monoclinic gallium sesquioxide, substitutional zinc on the gallium site (Zn_Ga), charge +1, spin 1, on the Ga site with 4 O at a mean 1.84 Å, about Cs symmetry, nucleus: Ga with 4 O at 1.81 to 1.91 Å, 1.91 Å from the atom with the most spin, mean of 2 alike
functional: r2SCAN on HSE06 geometries
remark: the isotropic part lacks core polarization; in a test radical the isotropic part was over 25% off the all-electron value
isotropic hyperfine parameter a(⁶⁹Ga): -32.5 MHz
⁶⁹Ga anisotropic hyperfine parameter b (A∥ = a + 2b): 0.53 MHz

product complex of the vapor-phase ligand redistribution InF3 + Al(C2H5)3 → In(C2H5)F2 + Al(C2H5)2F, multiplicity: singlet
functional: PW6B95-D3(BJ)//ωB97X-D3(BJ)
remark: not checked against measurements
ΔH(298 K) relative to separated reactants: -370.1 kJ/mol

NH3 adsorbate on OCH3-modified α-cristobalite SiO2(101) (OCH3: 4.9 nm⁻²), 0.61 intact molecules per nm²
functional: r2SCAN+rVV10
remark: not checked against measurements; distant slab atoms move, so it may depend on the cell's size; at best metastable, as a reacted form is lower in r2SCAN+rVV10
adsorption energy, defined as E(adsorbate/surface) − E(surface) − E(free adsorbate): -0.29 eV

a-InGaZnO4 cooled at a rate of 3 × 10¹² K/s, O atom (of a hydroxyl; neighbours Zn at 1.97 Å (which has 4 O), Zn at 1.99 Å (5 O); H at 0.972 Å; 0.97 Å from the defect) at interstitial H (charge +1; as a hydroxyl; nearest metals Zn at 2.4 Å, Zn at 2.5 Å, In at 2.7 Å, Ga at 2.7 Å and Zn at 2.8 Å)
functional: r2SCAN with a full core hole
remark: such values missed their lab check; a learned potential made the glass; includes a lasting rearrangement of the glass
change in oxygen K-edge X-ray absorption onset energy from that of the same atom without the defect: 2.05 eV
O K-edge NEXAFS centroid shift referenced to the same atom without the defect: 0.89 eV